Calculated properties

TASK gives interstitial H near the interface of monoclinic HfO2(001) on amorphous SiO2 (2.3 Å into the monoclinic HfO2 from interface 2, bonded to 1 O at charge +1, bonded to 2 Hf at charge -1) (remark: one site in one model; its depth differs with its charge; the same calculation in HSE06 missed its lab check) a thermodynamic transition level ε(+1/-1) referenced to the valence band maximum of monoclinic HfO2 of 3.79 eV.